First-principles data

Within r²SCAN, rhombohedral Cl8 Li4 Ti3 in R3m is found to have a ΔH_f of -1.65 eV atom⁻¹.